Computed values

[DFT-r2SCAN] Ti2Ru2C3N (Cmmm): mass density = 7.139 g/cm^3, mean NN distance = 2.027 Å, cell parameter a = 6.135 Å, unit-cell parameter b = 8.600 Å, cell parameter along the c axis = 3.068 Å, average of the 6 shortest interatomic distances from the Ru site = 2.172 Å
[DFT-PBEsol] AgCu2SbO4 (I-42m): mass density = 6.483 g/cm^3, mean NN distance = 2.025 Å, cell parameter a = 5.085 Å, cell parameter along the c axis = 8.335 Å, average of the 4 shortest interatomic distances from the O site = 2.091 Å
[DFT-HSE06] B2 Ca1 O6 Sn1 (R-3c): mass density = 4.126 g/cm^3, mean NN distance = 1.543 Å, cell parameter a = 4.844 Å, cell parameter along the c axis = 32.84 Å, average of the 6 shortest interatomic distances from the Sn site = 2.055 Å [experiment: B2 Ca1 O6 Sn1 (nordenskiöldine, dolomite type, R-3): density = 4.2 g/cm³ (natural mineral)]
[DFT-r2SCAN] Zn2SeTe (R-3m): mass density = 6.640 g/cm^3, mean NN distance = 2.729 Å, cell parameter a = 3.882 Å, cell parameter along the c axis = 38.79 Å, average of the 6 shortest interatomic distances from the Zn site = 2.765 Å
[DFT-r2SCAN] In1 Li2 (I4/mmm): mass density = 3.884 g/cm^3, mean NN distance = 2.856 Å, cell parameter a = 3.359 Å, cell parameter along the c axis = 9.754 Å, average of the 12 shortest interatomic distances from the Li site = 3.017 Å
[DFT-HSE06] SrTiO3 (strontium titanate) (R-3): mass density = 4.612 g/cm^3, mean NN distance = 1.997 Å, cell parameter a = 5.366 Å, cell parameter along the c axis = 15.90 Å, average of the 6 shortest interatomic distances from the Sr site = 2.515 Å [experiment: SrTiO3 (cubic, Pm-3m): density = 5.1 g/cm³ (298 K)]
[DFT-r2SCAN] Al6 Cu1 Ru1 (Fm-3m): mass density = 4.752 g/cm^3, mean NN distance = 2.722 Å, cell parameter a = 7.699 Å, average of the 12 shortest interatomic distances from the Ru site = 2.722 Å
[DFT-r2SCAN] C1 Li1 N1 O1 (R-3): mass density = 1.547 g/cm^3, mean NN distance = 1.417 Å, cell parameter a = 14.36 Å, cell parameter along the c axis = 5.296 Å, average of the 2 shortest interatomic distances from the Li site = 2.117 Å
[DFT-PBEsol] Ag4 Cu1 Rh1 (I422): mass density = 10.25 g/cm^3, mean NN distance = 2.600 Å, cell parameter a = 6.292 Å, cell parameter along the c axis = 4.895 Å, average of the 15 shortest interatomic distances from the Ag site = 3.026 Å
[DFT-r2SCAN] ordered Mg1.5Cd0.5OS (C2): mass density = 3.386 g/cm^3, mean NN distance = 2.134 Å, cell parameter a = 11.14 Å, unit-cell parameter b = 5.216 Å, cell parameter along the c axis = 5.313 Å, lattice parameter β (conventional cell) = 116.6 degrees
[DFT-r2SCAN] Cu1 La1 Sc2 (P4mm): mass density = 4.984 g/cm^3, mean NN distance = 2.990 Å, cell parameter a = 3.427 Å, cell parameter along the c axis = 8.292 Å, average distance from the Sc site to its first coordination shell = 3.267 Å
[DFT-r2SCAN] Ti3Cu4Sn2 (P-62m): mass density = 7.389 g/cm^3, mean NN distance = 2.514 Å, cell parameter a = 6.399 Å, cell parameter along the c axis = 4.025 Å, average of the 9 shortest interatomic distances from the Sn site = 2.723 Å
[DFT-HSE06] As1 Ba3 Bi1 O1 Sr1 (Imm2): mass density = 5.591 g/cm^3, mean NN distance = 2.929 Å, cell parameter a = 5.071 Å, unit-cell parameter b = 5.125 Å, cell parameter along the c axis = 18.27 Å, average Sr nearest-neighbor distance = 2.550 Å
[DFT-r2SCAN] V2 Zn1 Zr3 (P4/mmm) (remark: not the ground state; doubtful): mass density = 6.683 g/cm^3, mean NN distance = 2.861 Å, cell parameter a = 3.304 Å, cell parameter along the c axis = 10.04 Å, average of the 12 shortest interatomic distances from the V site = 2.998 Å
[DFT-PBEsol] N1 Sn2 Zn1 (C2/m): mass density = 7.449 g/cm^3, mean NN distance = 2.538 Å, cell parameter a = 5.838 Å, unit-cell parameter b = 3.382 Å, cell parameter along the c axis = 7.423 Å, lattice parameter β (conventional cell) = 105.5 degrees
[DFT-r2SCAN] Au1 Lu1 Pt1 Rh1 (Pmmm): mass density = 16.48 g/cm^3, mean NN distance = 2.851 Å, cell parameter a = 3.955 Å, unit-cell parameter b = 4.108 Å, cell parameter along the c axis = 4.154 Å, average of the 12 shortest interatomic distances from the Lu site = 2.880 Å
[DFT-r2SCAN] Cs1 Nb1 Rb2 Se3 Te1 (Cm): mass density = 3.938 g/cm^3, mean NN distance = 2.833 Å, cell parameter a = 9.063 Å, unit-cell parameter b = 10.84 Å, cell parameter along the c axis = 7.728 Å, lattice parameter β (conventional cell) = 122.3 degrees
[DFT-r2SCAN] S1 Zr2 (P63/mmc): mass density = 5.811 g/cm^3, mean NN distance = 2.653 Å, cell parameter a = 3.446 Å, cell parameter along the c axis = 11.92 Å, average of the 3 shortest interatomic distances from the Zr site = 2.653 Å
[DFT-HSE06] PbAl2O4 (P6322): mass density = 5.438 g/cm^3, mean NN distance = 1.889 Å, cell parameter a = 5.122 Å, cell parameter along the c axis = 8.742 Å, average of the 9 shortest interatomic distances from the Pb site = 2.851 Å [experiment: PbAl2O4 (P21): density = 5640 kg/m³]
[DFT-PBEsol] La3 N1 Sn1 (Imm2): mass density = 6.666 g/cm^3, mean NN distance = 2.574 Å, cell parameter a = 4.514 Å, unit-cell parameter b = 5.045 Å, cell parameter along the c axis = 12.02 Å, average of the 5 shortest interatomic distances from the N site = 2.445 Å
[DFT-r2SCAN] ordered BaS0.5Se0.5 (P4/mmm): mass density = 4.579 g/cm^3, mean NN distance = 3.270 Å, cell parameter a = 4.625 Å, cell parameter along the c axis = 6.541 Å, average of the 6 shortest interatomic distances from the Ba site = 3.270 Å
[DFT-HSE06] Ca1 O3 S1 Sr3 (Pm-3m): mass density = 4.065 g/cm^3, mean NN distance = 2.694 Å, cell parameter a = 5.388 Å, avg. distance from O to its 6 NNs = 2.694 Å, avg. distance from S to its 6 NNs = 2.694 Å
[DFT-r2SCAN] ordered Mg0.5Hg0.5S (I41/amd): mass density = 6.085 g/cm^3, mean NN distance = 2.630 Å, cell parameter a = 5.285 Å, cell parameter along the c axis = 11.29 Å, average of the 6 shortest interatomic distances from the Hg site = 2.775 Å
[DFT-r2SCAN] Mg5 Pd1 Sn1 (P4/mmm): mass density = 3.893 g/cm^3, mean NN distance = 2.816 Å, cell parameter a = 4.539 Å, cell parameter along the c axis = 7.176 Å, average of the 12 shortest interatomic distances from the Sn site = 3.146 Å
[DFT-PBEsol] LaNiGa (P4/nmm): mass density = 7.736 g/cm^3, mean NN distance = 2.559 Å, cell parameter a = 4.288 Å, cell parameter along the c axis = 6.241 Å, average of the 4 shortest interatomic distances from the Ga site = 2.447 Å
[r2SCAN+D3(BJ)] Hf1 S3 Sn1 Te1 (P3m1): mass density = 5.751 g/cm^3, mean NN distance = 2.627 Å, cell parameter a = 3.743 Å, cell parameter along the c axis = 12.40 Å, average of the 6 shortest interatomic distances from the Hf site = 2.567 Å
[DFT-r2SCAN] Br1 Ca2 Cu1 O2 (R-3m): mass density = 3.697 g/cm^3, mean NN distance = 2.179 Å, cell parameter a = 3.783 Å, cell parameter along the c axis = 27.79 Å, average of the 6 shortest interatomic distances from the Br site = 3.103 Å
[DFT-r2SCAN] Ni1 Pb2 Pt1 (P-3m1): mass density = 13.55 g/cm^3, mean NN distance = 2.691 Å, cell parameter a = 4.229 Å, cell parameter along the c axis = 5.289 Å, average of the 6 shortest interatomic distances from the Pb site = 2.778 Å
[DFT-HSE06] Ba2 Ir1 Ni1 O6 (Fm-3m), +3% biaxial strain parallel to (001) (remark: doubtful: two programs disagree under PBEsol): mass density = 7.696 g/cm^3, mean NN distance = 2.122 Å, shortest O–neighbor distance in the first coordination shell = 1.909 Å, maximum first-shell O–neighbour separation r_max = 2.193 Å, strain perpendicular to the (001) plane = -2.516 %
[DFT-r2SCAN] Cd1 Ni6 Ta1 (P4/mmm): mass density = 10.98 g/cm^3, mean NN distance = 2.549 Å, cell parameter a = 3.662 Å, cell parameter along the c axis = 7.280 Å, average of the 12 shortest interatomic distances from the Cd site = 2.616 Å
[r2SCAN+D3(BJ)] SnO2 (tin dioxide) (P-3m1): mass density = 6.267 g/cm^3, mean NN distance = 2.089 Å, cell parameter a = 3.187 Å, average of the 6 shortest interatomic distances from the Sn site = 2.089 Å [experiment: SnO2 (tetragonal, P42/mnm): density = 6950 kg/m³ (293 K)]
[DFT-r2SCAN] Cu1 La1 Lu1 Ni1 (Amm2): mass density = 8.442 g/cm^3, mean NN distance = 2.741 Å, cell parameter a = 4.356 Å, unit-cell parameter b = 3.754 Å, cell parameter along the c axis = 10.49 Å, average of the 7 shortest interatomic distances from the Lu site = 2.931 Å